DFT-r2SCAN predicts that the fcc Cu Σ13 (510)[001] symmetric tilt GB with Zn at the boundary (replacing Cu, 3.07 solute atoms per nm²) has a closest Zn-Cu approach of 2.58 angstrom, a Bader partial charge on the Zn solute of 0.33 e and a normal expansion relative to the clean grain boundary of 0.04 angstrom. DFT-r2SCAN predicts that Zn substituted on the Al site at the (211) twin boundary in CuAl2 (θ phase) (with 2.71 solute atoms per square nanometre) (remark: may include another fault beside the boundary) has a closest Zn-Cu approach of 2.45 angstrom, a closest Zn-Al approach of 2.52 angstrom, a Bader partial charge on the Zn solute of -0.51 e and a normal expansion relative to the clean grain boundary of -0.02 angstrom.